{"formula": "α-alumina", "case": "C–F complex (C_O–F_O), Q = +1, S = 1, ~C1", "xc": "DD-PBE0 on HSE06 geometries", "remark": "the ground state is unsure", "summed spin population Σρ(Al) [electrons]": 0.21, "summed spin population Σρ(C) [electrons]": 1.44, "summed spin population Σρ(F) [electrons]": 0.00, "summed spin population Σρ(O) [electrons]": 0.35}
{"formula": "wurtzite AlN", "sg": "P63mc", "case": "B on Al's site next to O on N's site, charge 0, spin 1/2, about Cs symmetry", "xc": "PBEsol on HSE06 geometries", "summed spin population Σρ(Al) [electrons]": 0.28, "summed spin population Σρ(B) [electrons]": 0.44, "summed spin population Σρ(N) [electrons]": 0.28, "summed spin population Σρ(O) [electrons]": 0.00}